Computed values

| Crystal | Space group | System | Theory | Remark | H–host binding energy for a single guest atom [eV] | Volume change on inserting one H atom [Å3] |
|---|---|---|---|---|---|---|
| Ba6Mg19Al4 | F-43m | H_i | BEEF-vdW | in a cell of 29 atoms | 0.92 | -9.3 |